Computed values

Task: estimate the DFT-HSE06 result for NbAl2 (space group Pmmn).
Answer: density of states within about 0.2 eV of the Fermi level 0.423 states/eV per atom

Q: What does HISS+SOC give for SrAg2S2 (space group P-3m1)?
A: The elastic constant C13 is 39.67 GPa, the elastic constant C33 is 96.32 GPa, the elastic constant C44 is 27.53 GPa, the Poisson's ratio (Hill average) is 0.293, the longitudinal speed of sound in a polycrystal is 4.238 km/s and the transverse speed of sound in a polycrystal is 2.292 km/s.

Task: estimate the rVV10 result for orthorhombic Cd2S3Sn2Te (space group Amm2, #38).
Answer: density of states within about 0.2 eV of the Fermi level 0.229 states/eV per atom

Task: estimate the MACE-MPA-0+D3(BJ) (machine-learned potential) result for orthorhombic Al2In2NP3 (space group Amm2, #38) (biaxially strained by -4.5% in the (001) plane, cell otherwise fixed).
Answer: lowest optical phonon at the zone centre (negative if imaginary) 46.16 cm⁻¹

Task: estimate the DFT-r2SCAN result for La2NiTe (space group R-3m) (remark: without LO-TO splitting).
Answer: top optical phonon 141 cm⁻¹

Q: What does MACE-MPA-0 (machine-learned potential) give for tetragonal AuCa2Cu (space group P4/mmm, #123)?
A: The bulk modulus is 42 GPa.

Q: What does DFT-r2SCAN give for monoclinic AsBrCdS2 (space group C2/m, #12)?
A: The mean distance from As to its 5 nearest neighbours is 2.608 Å.

Q: What does mBJ give for tetragonal YVO4 (yttrium orthovanadate) (space group I41/a, #88) (lattice fixed to that of ScVO4)?
A: The calculated smallest direct gap is 3.584 eV.
Measurements on unstrained YVO4 (I41/amd) find a band gap of 3.8 eV.